At the r²SCAN level, HfSi2 in Cmcm, No. 63 shows a DOS_bulk(EF) of 0.216 states/(eV atom).

At the r²SCAN level, TaC in Fm-3m, No. 225 shows a DOS_bulk(EF) of 0.300 states/(eV atom).